SnZrHf (space group No. 62), (100) facet, d<sub>slab</sub> = 11.7 Å by optB88-vdW → work function 3.94 eV
V<sub>4</sub>GeSiN<sub>2</sub> (space group No. 187), (11-20) facet, d<sub>slab</sub> = 4.4 Å by HSE06 → work function 4.08 eV
MgTi2Ir2, (101) film, about 11 Å thick (on the ordered crystal's own axes), with Ru for the outermost Ir by optPBE-vdW → work function 3.90 eV
AlAuCa (space group No. 189), (10-10) facet, d<sub>slab</sub> = 6.2 Å by PBEsol → work function 2.82 eV
Ir<sub>2</sub>Zr (space group No. 141), (001) facet, d<sub>slab</sub> = 12.3 Å by HSE06 → work function 4.59 eV
ZrFeSb (space group P63mc), (11-20) surface, 6.5 Å film by PBEsol → work function 4.10 eV
HfSe (space group I41md), (100) surface, 8.8 Å film by TASK → work function 3.80 eV
Al<sub>2</sub>Au<sub>8</sub>Mg (space group No. 12), (100) facet, d<sub>slab</sub> = 13.8 Å by PBEsol → work function 4.64 eV